Simulation summary

Compound  Symmetry  Case  Functional  net spin magnetisation per cell [μB]  Maximum local spin moment [μB]
Li2CdSnS4  Pmn21  Cl substituting for S (site 2 of 3), 1 in 16  DFT (PBE)  1  0.189